According to RPBE on rescaled r2SCAN geometries, an unsupported (110) film with a thickness of 1.81 nm, made of molybdenum silicide (MoSi<sub>2</sub>) (I4/mmm, #139) (8-atomic-layer slab, ordered F adsorption on the top side at a coverage of 5.6 × 10¹⁴ atoms/cm²) (remark: this method missed its lab check on elements' work functions) has a WF (avg. of top and bottom faces) of 4.73 eV. At the rev-vdW-DF2 level, an adlayer of CH3C on Al-terminated Al3Ta(110) (1.4 nm² cell) (remark: lies above a mixture of thinner and denser layers in rev-vdW-DF2) shows a work function of the adsorbate-covered surface at 5.0 per nm² of 3.91 eV. At the rev-vdW-DF2 level, an adlayer of CH3CH(CH2)CH3 on Al/Ir-terminated IrAl(110) (1.02 nm² cell) (remark: at best metastable in rev-vdW-DF2; a forced packing, past saturation) shows a work function of the adsorbate-covered surface at 7.8 per nm² of 4.03 eV and a Bader net charge per adsorbed species (mean) at 7.8/nm² of -0.23 e. According to RPBE//r2SCAN+rVV10, initially bare NiSi(010), in the setting Pnma, whose b is the shortest axis, after adsorbing 0.9 Cl per nm² (1.13 nm² cell) (remark: the starting surface has a lower form) has a work function of 4.72 eV and a work function change relative to the unmodified surface of 0.17 eV. At the r2SCAN+rVV10 level, Mg single atom on free-standing graphene with a V_C defect whose 3 nearest-neighbour atoms are substituted by N (adatom binding site, substrate supercell of 71 atoms) shows a Φ (atom side) of 3.64 eV. At the r2SCAN+rVV10 level, a full inhibitor layer of trimethoxy(propyl)silane (bound by Si(nPr)(OMe)3 → SiC6H15O3* + ½ H2) on pristine Pt(111) (lateral cell area 1.67 nm², 1.8 molecules per square nanometre) shows a work function of 3.71 eV. At the r2SCAN meta-GGA level, an unsupported (110) film with a thickness of 0.22 nm, made of Mo (Im-3m, #229) (1 ML thick) (remark: this method missed its lab check on elements' work functions; the relaxation wasn't fully converged; magnetic here, unlike the bulk, perhaps spuriously) shows a work function of 5.05 eV. At the r2SCAN+rVV10 level, pseudomorphic Mo on bare cubic TaN(100) (1 monolayer) (remark: depends on the slab's thickness, as the crystal is unstable; a soft, vacancy-free slab, unlike the real crystal; the slab's layers can slide, which moves energies by 0.2 eV) shows a work function of 4.12 eV, a nearest-neighbor distance from the first layer to substrate N of 2.07 Å, a Bader charge per atom in the first layer of 0.10 e, a top-layer spin magnetic moment per atom (Hirshfeld, absolute value) of 0.73 Bohr magnetons and a top-layer d-band centroid relative to the Fermi energy of -0.03 eV. According to RPBE on rescaled r2SCAN geometries, a freestanding [010]-oriented nanowire, 0.75 nm in diameter, of rhodium silicide (RhSi) (Pnma, #62) (10 atoms/cell, cell formula Rh<sub>5</sub>Si<sub>5</sub>) (remark: this method missed its lab check on elements' work functions) has a work function of 4.18 eV. According to RPBE on rescaled r2SCAN geometries, a free-standing 0.96 nm diameter [110] nanowire of NbAs (I41md) (20 atoms per repeat, as Nb10As10) (remark: this method missed its lab check on elements' work functions; partly reconstructed from the ideal cut) has a work function of 4.06 eV. According to rev-vdW-DF2, Co(0001) slab with a CO adsorbate layer (surface cell area 0.85 nm²) (remark: a forced packing, past saturation) has a work function of the adsorbate-covered surface at 15.3 per nm² of 7.58 eV and a Bader net charge per adsorbed species (mean) at 15.3/nm² of -0.28 e. According to rev-vdW-DF2, an adlayer of CHC on Si-terminated NiSi2(111) (1.15 nm² cell) (remark: the surface itself rearranges; at best metastable in rev-vdW-DF2; may be far too high, as forms that rebuild the surface were set aside) has a work function of the adsorbate-covered surface at 13.9 per nm² of 3.19 eV and a Bader net charge per adsorbed species (mean) at 13.9/nm² of -1.44 e. At the r2SCAN+rVV10 level, pseudomorphic Re on monolayer MoS2 (2 monolayers) shows a work function of 4.84 eV, a nearest-neighbor distance from the first layer to substrate S of 2.43 Å, a Bader charge per atom in the first layer of 0.23 e, a top-layer spin magnetic moment per atom (Hirshfeld, absolute value) of 0.00 Bohr magnetons and a top-layer d-band centroid relative to the Fermi energy of -1.31 eV. According to PBEsol on rescaled r2SCAN geometries, an unsupported (100) film with a thickness of 3.01 nm, made of W (Im-3m, #229) (number of atomic layers N = 19) (remark: this method missed its lab check on elements' work functions) has a work function of 4.20 eV. At the RPBE on rescaled r2SCAN geometries level, an unsupported (010) film with a thickness of 0.4 nm, made of ruthenium silicide (Ru<sub>2</sub>Si) (Pnma, #62) (number of atomic layers N = 2) (remark: this method missed its lab check on elements' work functions) shows a work function of 4.55 eV. According to rev-vdW-DF2, an adlayer of atomic O on Al-terminated γ-TiAl(110) (surface cell area 1.37 nm²) (remark: the surface itself rearranges; may be far too high, as forms that rebuild the surface were set aside) has a work function of the adsorbate-covered surface at 19.0 per nm² of 5.81 eV and a Bader net charge per adsorbed species (mean) at 19.0/nm² of -1.56 e. According to r2SCAN+rVV10, an inhibitor layer of N,N-dimethylaniline (bound by PhNMe2 → C8H10N* + ½ H2) on bare (100) face of TiN (lateral cell area 1.78 nm², 0.6 molecules per square nanometre) (remark: its electronic state is in doubt) has a work function of 2.89 eV. According to r2SCAN+rVV10, W on Nb(100) in pseudomorphic registry (3 monolayers) has a work function of 4.07 eV, a nearest-neighbor distance from the first layer to substrate Nb of 2.79 Å, a Bader charge per atom in the first layer of -0.33 e, a top-layer spin magnetic moment per atom (Hirshfeld, absolute value) of 0.65 Bohr magnetons and a top-layer d-band centroid relative to the Fermi energy of 0.12 eV. At the r2SCAN+rVV10 level, Re on Mg(0001) in pseudomorphic registry (2 monolayers) shows a work function of 4.84 eV, a nearest-neighbor distance from the first layer to substrate Mg of 2.94 Å, a top-layer spin magnetic moment per atom (Hirshfeld, absolute value) of 0.00 Bohr magnetons and a top-layer d-band centroid relative to the Fermi energy of -1.23 eV. At the RPBE on rescaled r2SCAN geometries level, an unsupported (100) film with a thickness of 1.46 nm, made of intermetallic PtAl (P2<sub>1</sub>3, #198) (thickness 12 atomic layers, two mixed Al/Pt surfaces, each cut 0.92 Å above the underlying Al/Pt layer) (remark: this method missed its lab check on elements' work functions) shows a work function of 4.35 eV. At the rev-vdW-DF2 level, CoSi<sub>2</sub>(110) slab with Co/Si termination and a PF<sub>3</sub> adsorbate layer (surface cell area 1.21 nm²) (remark: at best metastable in rev-vdW-DF2; a forced packing, past saturation) shows a work function of the adsorbate-covered surface at 6.6 per nm² of 5.69 eV and a Bader net charge per adsorbed species (mean) at 6.6/nm² of -0.21 e. According to r2SCAN+rVV10, single In atom on unsupported graphene with a six-carbon pore, one hexagon in size, whose 6 pore-edge atoms are substituted by N (adatom binding site, substrate supercell of 66 atoms) has a Φ (atom side) of 3.99 eV. At the RPBE on rescaled r2SCAN geometries level, an unsupported (100) film with a thickness of 0.72 nm, made of Cu (Fm-3m, #225) (4-atomic-layer slab, ordered N adsorption on the top side at a coverage of 7.8 × 10¹⁴ atoms/cm²) (remark: this method missed its lab check on elements' work functions) shows a WF (avg. of top and bottom faces) of 4.39 eV. According to r2SCAN+rVV10, a pseudomorphically strained V thin film on an adsorbate-free Ti-terminated TiN(111) substrate (1 ML) (remark: the slab's magnetism may be an artefact) has a work function of 3.74 eV, a nearest-neighbor distance from the first layer to substrate Ti of 2.71 Å, a Bader charge per atom in the first layer of -0.33 e, a top-layer spin magnetic moment per atom (Hirshfeld, absolute value) of 2.70 Bohr magnetons and a top-layer d-band centroid relative to the Fermi energy of 1.10 eV. At the r2SCAN+rVV10 level, one Sc adatom on unsupported graphene with a tri-vacancy (adatom binding site, substrate supercell of 69 atoms) shows a Φ (atom side) of 4.22 eV. At the r2SCAN+rVV10 level, Ir on Zn(0001) in pseudomorphic registry (2 monolayers) shows a work function of 5.76 eV, a nearest-neighbor distance from the first layer to substrate Zn of 2.69 Å, a Bader charge per atom in the first layer of -0.16 e, a top-layer spin magnetic moment per atom (Hirshfeld, absolute value) of 0.00 Bohr magnetons and a top-layer d-band centroid relative to the Fermi energy of -2.65 eV. At the rev-vdW-DF2//r2SCAN+rVV10 level, Ru(0001) slab, initially bare, with Cl surface coverage of 11.9 atoms per square nanometre (0.76 nm² surface cell) (remark: r2SCAN+rVV10 missed its lab check on level shifts) shows a work function of 5.79 eV and a work function change relative to the unmodified surface of 0.56 eV. According to rev-vdW-DF2, the CO adlayer on the Si-terminated TiSi(210) surface (b < c < a) (surface cell area 0.97 nm²) (remark: at best metastable in rev-vdW-DF2; a forced packing, past saturation) has a work function of the adsorbate-covered surface at 16.4 per nm² of 6.04 eV and a Bader net charge per adsorbed species (mean) at 16.4/nm² of -0.41 e. At the rev-vdW-DF2 level, an adlayer of NO on Rh(111) (1.01 nm² cell) shows a work function of the adsorbate-covered surface at 12.9 per nm² of 6.34 eV, a Bader net charge per adsorbed species (mean) at 12.9/nm² of -0.36 e, a work function of the adsorbate-covered surface at 15.9 per nm² of 6.51 eV and a Bader net charge per adsorbed species (mean) at 15.9/nm² of -0.36 e. At the rev-vdW-DF2 level, CH<sub>2</sub>CHCH<sub>2</sub>-covered Si-terminated IrSi(011) (cell axes b < a < c) (surface cell area 1.57 nm²) (remark: lies above a mixture of thinner and denser layers in rev-vdW-DF2) shows a work function of the adsorbate-covered surface at 4.4 per nm² of 4.07 eV and a Bader net charge per adsorbed species (mean) at 4.4/nm² of -0.83 e. According to r2SCAN meta-GGA, an unsupported (111) film with a thickness of 1.09 nm, made of ruthenium silicide (RuSi) (Pm-3m, #221) (13-layer slab, Si-terminated on both sides) (remark: this method missed its lab check on elements' work functions) has a work function of 5.19 eV. According to rev-vdW-DF2, SiCl adlayer on Si-terminated Mo<sub>5</sub>Si<sub>3</sub>(110) (surface cell area 1.01 nm²) (remark: at best metastable in rev-vdW-DF2) has a work function of the adsorbate-covered surface at 9.9 per nm² of 5.40 eV and a Bader net charge per adsorbed species (mean) at 9.9/nm² of -0.03 e.